Simulation summary

TiSn3O8 (Pmm2) / r2SCAN meta-GGA / E_f: -2.21 eV atom⁻¹
LaKSe2 (R-3m, no. 166) / r2SCAN+rVV10 / calculated density: 4.38 g/cm³ / E_compound − E_competing phases: -104 meV/atom / cohesive energy: 4.74 eV atom⁻¹
Sb4TeSe5 (P21/c, no. 14) / HSE06 hybrid DFT / calculated Eg^dir: 1.42 eV / calculated Eg (with SOC): 1.19 eV
Nb2Sb3S4 (P21/m) / r2SCAN+D4 / calculated density: 5.50 g/cm³ / E_compound − E_competing phases: 39 meV/atom / D(EF): 0.33 per eV per atom
CuTi2O (P4/nmm, no. 129) / r2SCAN meta-GGA / calculated density: 6.19 g/cm³ / E_compound − E_competing phases: 55 meV/atom / cohesive energy: 5.47 eV atom⁻¹ / D(EF): 0.45 per eV per atom
titanium sesquioxide (Ti2O3) (Immm, no. 71) / r2SCAN+U / E_f: -3.15 eV atom⁻¹; vs experimental value: Ti2O3 (R-3c): formation enthalpy = -1520.8 kJ/mol (298 K)
Sn3GeS8 (P-3m1, no. 164) / HSE06 hybrid DFT / calculated E_gap: 1.97 eV
BN (R3m), (11-20) surface / r2SCAN meta-GGA / ionization energy: 6.80 eV
Hf2Sc2Ba4O11 (C2, no. 5) / r2SCAN meta-GGA / E_f: -3.53 eV atom⁻¹
ReLiN2 (P63/mmc, no. 194) / HSE06 hybrid DFT / calculated E_gap: 0.82 eV
Nb2N3 (Pnma) / r2SCAN meta-GGA / E_f: -1.13 eV atom⁻¹
PtCaSi (P213, no. 198) / r2SCAN meta-GGA / calculated density: 6.85 g/cm³ / E_compound − E_competing phases: -34 meV/atom / cohesive energy: 5.22 eV atom⁻¹ / D(EF): 0.18 per eV per atom